Computed values

Within HSE06-D3(BJ)//r2SCAN+rVV10, the reaction H* + H* → H2(g) (recombinative desorption) at two bonded surface atoms (Ga-H and N-H) on otherwise clean GaN(10-10), strained by −1.5% in its plane (1.28 nm² cell) (remark: not checked against measurements) is found to have a ΔE_rxn (separated products) of 2.06 eV, a ΔEr to the adsorbed product state, prior to desorption of 1.86 eV and a product desorption energy of 0.20 eV.

Si on C's site next to interstitial O in 4H-SiC (P63mc) (on the quasi-cubic site of C, net spin 1 μB at charge +1 and 0 μB at charge 0) was studied in r2SCAN + one-dimensional multiphonon theory with HSE06 coupling (remark: one charge is never the lowest (negative U); the carrier changes its orbital on the way; from an extrapolated curve; near or past the s-wave limit, so it only shows fast capture; depends on where the coupling is taken; such values missed their lab check badly, and real capture can be far faster), where its σp(T = 300 K) for direct multiphonon capture of a hole at a defect of charge 0 equals 3e-14 cm².

a near-interface carbon interstitial in Al2O3/4H-SiC(0001) (0.6 Å into the amorphous Al2O3 from interface 2, the C face, (000-1), of 4H-SiC against Al2O3, bonded to 1 C + 1 O at charge +2, bonded to 1 Al + 1 C + 1 O at charge -4) was studied in TASK (remark: one site in one model; includes a wider rearrangement of the stack; not converged with the cell's size; the same calculation in HSE06 missed its lab check), where its effective correlation energy U for defect charge q = -1 equals -1.89 eV, its effective correlation energy U for defect charge q = -2 equals 0.50 eV and its effective correlation energy U for defect charge q = -3 equals -0.21 eV.

Within r2SCAN, an O atom (bonded to 1 In and 3 Zn; 3.17 Å from the defect) at an O vacancy (charge 0; the missing O was bonded to 1 In, 1 Ga and 1 Zn; nearest metals Ga at 1.7 Å, Zn at 1.9 Å, In at 2.4 Å, Zn at 3.0 Å and Zn at 3.5 Å) in amorphous In-Ga-Zn oxide (In:Ga:Zn = 4:2:3) (remark: such values missed their lab check; a learned potential made the glass) is found to have a NQCC C_Q for ¹⁷O of -1.63 MHz and a ηQ of 0.38.

Within r2SCAN, interstitial Ni at the Ga core of the perfect 60° dislocation in GaP (F-43m) (Burgers vector 1/2⟨110⟩, line along ⟨110⟩, glide plane (111), core structure: glide set, with a 5/7 ring and a single period, one defect per 15.4 Å of line) (remark: this method missed its lab check in Si) is found to have a binding energy to the dislocation (positive = attractive) at a Fermi level 0.22 eV above the VBM of 0.76 eV and a binding energy to the dislocation (positive = attractive) at a Fermi level 1.11 eV above the VBM of 0.97 eV.

Within r2SCAN, an O atom (bonded to 2 In, 1 Ga and 1 Zn; 3.13 Å from the defect) at an O vacancy holding one H (charge +1; as H on metal; the missing O was bonded to 1 In, 2 Ga and 1 Zn; nearest metals Ga at 1.8 Å, In at 2.0 Å, Ga at 2.6 Å, Zn at 3.1 Å and Ga at 3.2 Å) in a-In–Ga–Zn–O with cation ratio In:Ga:Zn = 3:2:1 (remark: not checked against measurements; a learned potential made the glass; without the cell's charged background, about 0.2 eV higher per unit of positive charge; with the core hole its sign may differ) is found to have an initial-state ΔBE(O 1s) vs. the O mean in the defect-free film of 0.28 eV and an initial-state O 1s core-level shift (CLS) from the same atom's binding energy in the pristine structure of -0.13 eV.

Within B3LYP-D4/C-PCM, the second transition state in the aqueous cleavage of the Si-O bond of Si(CH2CH2CF3)(OH)2-OSiH3 (a cluster model of a low-k film or a silane's monolayer) by water (3 further explicit waters, in pure water, associative path; at this point: Si-O breaks and H transfer) is found to have a d(Si–O) for the bond to the leaving group of 1.901 angstrom and an imaginary-mode frequency νi (magnitude) of 290 cm^-1.

the gas-phase protolysis SiH(N(CH3)2)3 + N2H4 → Si(N(CH3)2)3(NHNH2) + H2 was studied in ωB97M-V//ωB97X-D3(BJ), where its Eckart transmission coefficient for the highest-energy transition state at 100 °C equals 3.6, its Eckart transmission coefficient for the highest-energy transition state at 200 °C equals 2.1, its Eckart transmission coefficient for the highest-energy transition state at 300 °C equals 1.6 and its Eckart transmission coefficient for the highest-energy transition state at 400 °C equals 1.4.

Within RPBE on r2SCAN geometries, Fe replacing B in ZrB2 (P6/mmm) (remark: not checked against measurements; may not be converged with the cell's size) is found to have a solution energy of Fe relative to bulk Fe and bulk B of 3.95 eV.

Within HSE06-D3(BJ) on r2SCAN+rVV10 geometries, one Ar atom on free-standing graphene with a divacancy rebuilt as three pentagons and three heptagons (remark: r2SCAN+rVV10 missed its lab check on the few such cases measured; bonds of the sheet break open; the path crosses beside the opening; partly strain, at r2SCAN+rVV10's lattice constant) is found to have a ΔETS for permeation (vs. free gas) of 20.99 eV and a permeation barrier height E(TS) − E(physisorbed) of 21.08 eV.

Within rev-vdW-DF2, Rh in place of one W atom 4.4 Å below the W(110) surface is found to have a signed vertical distance of Rh above the clean slab's top atoms of -4.43 angstrom, a Rh displacement from the ideal lattice site of 0.01 angstrom, a shortest Rh–W distance of 2.76 angstrom, a Bader effective charge of Rh of -0.77 e and a greatest distance moved by a host atom of 0.05 angstrom.

Cleavage along the (110) plane of TiO2 (I4_1/amd) (anatase structure, cut between atomic planes 1.34 Å apart, with Ti and O outermost on both sides) was studied in r2SCAN, where its bonds cut per unit area of the cleavage plane equals 15.6 per nm² and its elastic stiffness C′_33 (x′_3 along the plane normal) equals 325 GPa.

the reaction CoCl2* + SiH3* → CoCl* + SiH3Cl* on the Co/Si-terminated CoSi2(110) surface was studied in RPBE//rev-vdW-DF2 (remark: this method puts whole depositions too far uphill), where its reaction energy for separately adsorbed reactants and products equals 0.00 eV.

an As dangling bond (backed by one As, one Ga and one In) near the interface of Al2O3 on As-terminated In0.5Ga0.5As(001) (1.3 Å into the In0.5Ga0.5As from interface 1, the upper As-terminated (001) face of In0.5Ga0.5As against Al2O3, total charge 0, reaction: As-H → bare As + H on a nearby anion) was studied in RPBE (remark: one path at one site in one model; the products have a lower arrangement; not checked against measurements), where its Ea,rev equals 0.14 eV and its reaction energy equals 1.30 eV.

An O atom (bonded to 2 Ga and 1 Zn; 2.90 Å from the defect) at an O vacancy (charge +2; the missing O was bonded to 1 Ga and 2 Zn; nearest metals Zn at 2.2 Å, Ga at 2.7 Å, Zn at 2.8 Å, Zn at 3.0 Å and Ga at 3.5 Å) in amorphous InGaZnO4 (cooled at 3 K/ps) was studied in LAK on r2SCAN geometries (remark: such values missed their lab check; a learned potential made the glass; includes a lasting rearrangement of the glass), where its NQCC C_Q for ¹⁷O equals 4.43 MHz.

Within LAK with a full core hole on r2SCAN geometries, an O atom (neighbours Ga at 1.87 Å (which has 5 O), Zn at 1.93 Å (4 O), Zn at 2.00 Å (3 O); 3.2 Å from the defect) at an O vacancy (charge 0; the missing O was bonded to 1 Ga and 3 Zn; nearest metals Zn at 1.6 Å, Zn at 1.6 Å, Zn at 1.9 Å, Ga at 2.2 Å and Ga at 3.2 Å) in amorphous Ga-Zn oxide (Ga:Zn = 1:1) (remark: such values missed their lab check; a learned potential made the glass) is found to have an O K-edge absorption onset shift relative to the same atom without the defect of -0.44 eV and an O K-edge XANES centroid shift (same atom, with defect minus without) of 0.14 eV.

Au replacing Al in 2H-AlN (charge +2, spin 1, about C3v symmetry, nucleus: N with 3 Al at 1.89 to 1.92 Å and 1 Au at 2.09 Å, with the most spin, mean of 3 alike) was studied in HSE06, where its smallest-magnitude principal value of the ¹⁴N hyperfine tensor equals -1.98 MHz, its principal component of A(¹⁴N) with the second-largest magnitude equals -6.26 MHz, its largest-magnitude principal component of the nitrogen-14 hyperfine interaction equals 22.6 MHz and its core spin-polarisation contribution to the ¹⁴N Fermi contact term equals -10.8 MHz.

One Ar atom in non-crystalline GeO2 (most stable site in a single supercell, center 2.87 Å from the nearest unperturbed host atom, shortest guest–host distance d(Ar–O) = 2.99 Å) was studied in r2SCAN on r2SCAN+rVV10 geometries (remark: not checked against measurements; a learned potential made the glass), where its ΔE_sol (free gas → dissolved state, negative if exothermic) equals 0.01 eV.

Within rev-vdW-DF2, SiH4 on Mo3Si(110) with Si termination and an Br precoverage of 7.4 per nm² (1.35 nm² surface supercell) is found to have a q_ads (Bader) of 0.00 e, an adsorption-induced work function change of -0.02 eV and a wavenumber of the stiffest harmonic adsorbate mode of 2181 cm^-1.

The reaction CH3* + H* → CH4(g) (recombinative desorption) at two top atoms that face each other across a trough (Al-CH3 and As-H) on otherwise clean AlAs(110) (1.36 nm² cell) was studied in transition-state theory on RPBE//r2SCAN+rVV10 (remark: r2SCAN+rVV10 missed its lab check on barriers), where its log_10 of the elementary rate constant k in s⁻¹ for passage over the barrier at T = 400 °C equals 3.8, its log_10 of the elementary rate constant k in s⁻¹ for passage over the barrier at T = 550 °C equals 5.2 and its log_10 of the elementary rate constant k in s⁻¹ for passage over the barrier at T = 700 °C equals 6.3.

Within r2SCAN, the Sb–C complex (Sb_{Si}–C_{i}) in diamond cubic Si (Fd-3m) (charge-state-specific ground-state geometry) is found to have a lowest of the three principal elastic dipole components, charge +1, Fermi level pinned to the VBM (positive = lattice dilation) of 3.6 eV, a middle eigenvalue of the elastic dipole tensor, charge state +1, EF at the valence band maximum (positive for lattice expansion) of 11.5 eV and a highest principal component of the elastic dipole tensor, P_max (charge state +1, Fermi level at the valence band maximum, positive for expansion of the host) of 22.6 eV.

An unsupported 1.45-nm-thick nanosheet with (010) faces, made of PtSi (Pnma) (8-atomic-layer-thick film) was studied in PBEsol on rescaled r2SCAN geometries (remark: this method missed its lab check on elements' work functions), where its work function Φ equals 4.95 eV.

The Sn–H complex (Sn_{Ga}–H_{i}) in ZB GaAs (charge +1, spin 1/2, about C3v symmetry, nucleus: Ga with 4 As at 2.44 to 2.48 Å and 1 H at 2.74 Å, 4.1 Å from the atom with the most spin, mean of 3 alike) was studied in DD-PBE0 on HSE06 geometries (remark: this charge is never the stable one; the isotropic part lacks core polarization), where its ⁶⁹Ga isotropic hyperfine coupling equals 61.3 MHz and its dipolar hyperfine coupling T(⁶⁹Ga) (A∥ = A_iso + 2T) equals 2.65 MHz.

The reaction Ni* + PMe3(g) → Ni(PMe3)* at a top Ni atom (originally bonded to 5 F) on NiF2(110) (1.20 nm² cell) was studied in RPBE//r2SCAN+rVV10 (remark: not checked against measurements), where its energy change on ligand uptake equals -1.09 eV.

Within ωB97M-V//r2SCAN+rVV10, the reaction Al* + 3 F* + NH3(g) → Al vacancy + AlF3(NH3)(g) at a top Al atom (originally bonded to 6 F) on alpha-AlF3 (01-12), 6-fold coordinated site (surface unit cell of 1.92 nm²) (remark: not checked against measurements) is found to have a ΔE_overall per atom removed of 3.73 eV.

Within r2SCAN ΔSCF, a Ru atom (bonded to 1 O at 2.14 Å and 9 Ru at 2.58 to 2.81 Å; in the electrode's outer plane) in a stack of Ru/a-Al2O3/Ru junction with (0001)-oriented electrodes (remark: atoms' shifts narrowly missed their lab check; one small model of the interface; the stack has a lower, rebuilt form) is found to have a Ru 3d XPS binding energy difference (solid vs. Fermi level minus gas-phase RuO4 vs. vacuum level) of -15.31 eV and a XPS binding-energy shift of Ru 3d referenced to the average line in the electrode's interior of -0.18 eV.

Within r2SCAN ΔSCF on r2SCAN+rVV10 geometries, an O atom (in C12H10Co2O6; bonded to C, and to Zr of the surface; O-C 1.24 Å, O-surface Zr 2.22 Å) of reacted dicobalt hexacarbonyl tert-butylacetylene (rearranged) on clean monoclinic ZrO2(-111) surface (θ = 0.75 nm⁻²) (remark: not checked against measurements; other products may be lower) is found to have a core-level O 1s binding-energy shift (relative to O bonded to C in gaseous CCTBA) of -2.64 eV, an initial-state part of the O 1s shift (relative to O bonded to C in gaseous CCTBA) of -1.21 eV and a final-state (screening) part of the O 1s shift (relative to O bonded to C in gaseous CCTBA) of -1.43 eV.

Within transition-state theory with Eckart tunneling on ωB97M-V//ωB97X-D3(BJ), the gas-phase protolysis Sn(CH3)I3 + HI → SnI4 + CH4 (remark: this method missed its lab check on rates) is found to have a log10 of the per-collision reaction probability at 100 °C in the high-pressure limit of -24.9, a log10 of the per-collision reaction probability at 200 °C in the high-pressure limit of -20.7, a log10 of the per-collision reaction probability at 300 °C in the high-pressure limit of -17.9 and a log10 of the per-collision reaction probability at 400 °C in the high-pressure limit of -15.9.

An O vacancy with added 2 H (charge +2; 1.0 Å into the amorphous Al2O3 from the interface; nearest its centre are H at 1.3 Å, O at 1.4 Å and O at 1.8 Å) in a stack of Al2O3/Si(001) stack was studied in PBEsol on HSE06 geometries (remark: atoms' shifts narrowly missed their lab check; one small model of the interface; includes a wider rearrangement of the stack; the passivant doesn't stay bonded at the defect), where its defect-induced initial-state O 1s core-level shift for one atom 3.6 Å from the defect center equals 0.01 eV, its defect-induced initial-state O 1s core-level shift for one atom 3.8 Å from the defect center equals 0.92 eV, its defect-induced initial-state Al 2p core-level shift for one atom 4.0 Å from the defect center equals 0.86 eV, its defect-induced initial-state O 1s core-level shift for one atom 4.1 Å from the defect center equals 2.07 eV, its defect-induced initial-state Al 2p core-level shift for one atom 5.3 Å from the defect center equals 0.53 eV and its defect-induced initial-state Al 2p core-level shift for one atom 5.4 Å from the defect center equals 1.69 eV.

an extra La atom in hydrogenated amorphous silicon carbonitride (SiCN:H) with 39% H (charge 0, mean over cells' lowest sites) was studied in r2SCAN (remark: not checked against measurements; the glass is a bond-switching model), where its solution energy relative to bulk La equals -0.39 eV.

Ni(CO)4 on Si-terminated NiSi2(111) with 2.6 preadsorbed N(CH3)2 per nm² (1.15 nm² surface supercell) was studied in r2SCAN+rVV10//rev-vdW-DF2 (remark: the same calculation in rev-vdW-DF2 missed its lab check on clean surfaces; an adsorbed state may be short-lived), where its adsorption energy ΔE_ads (exothermic negative) equals -0.65 eV and its adsorption energy relative to that on the clean surface (positive = destabilized) equals -0.22 eV.

An In atom (bonded to 6 O; 3.96 Å from the defect) at interstitial H (charge +1; as a hydroxyl; nearest metals In at 2.5 Å, In at 2.7 Å, In at 2.9 Å, In at 3.0 Å and In at 3.1 Å) in amorphous indium-gallium oxide (3:1 In:Ga) was studied in r2SCAN (remark: not checked against measurements; a learned potential made the glass; without the cell's charged background, about 0.2 eV higher per unit of positive charge; with the core hole its sign may differ), where its initial-state ΔBE(In 1s) vs. the In mean in the defect-free film equals 0.36 eV and its initial-state In 1s core-level shift (CLS) from the same atom's binding energy in the pristine structure equals 0.08 eV.